Calculated properties

With HSE06//r²SCAN+rVV10, we obtain for the removal of one surface atom as SiF2(g) on Si(110) with one H on every top Si atom after H→F exchange of 9.6 per nm² (1.25 nm² supercell) (remark: not checked against measurements; an upper bound) a removal energy (at the easiest site found, with any ligands taken from the surface) of 3.23 eV.